Computed values

When Cu3ZnW4O16 (P1) is calculated with r²SCAN, the conduction-band density-of-states effective mass is 13 m_0, the effective density of states in the conduction band at 300 K is 1.1e+21 per cm³, the E(next same-spin CB) − E(lowest CB) is 0.07 eV, the effective hole mass is 6.3 m_0, the hole DOS mass mdh is 5.9 m_0 and the effective density of states in the valence band at 300 K is 3.6e+20 per cm³.